Computed values

* RuRe3 (space group P2_1/m, no. 11): r²SCAN mean distance from the Re site to its 12 nearest neighbours 2.739 Å
* ReRuIr4 (space group P2/m, no. 10): GGA-PBEsol mean distance from the Re site to its 12 nearest neighbours 2.687 Å